DFT results

Within r2SCAN, over all directions, HgGa₂Se₂ (R3̄m) is found to have a me* of 0.15 m_e.
Within HSE06 with spin-orbit coupling where it matters, over all directions, Er₂Sn₂O₇ pyrochlore (remark: without spin-orbit coupling) is found to have a me* of 0.35 m_e.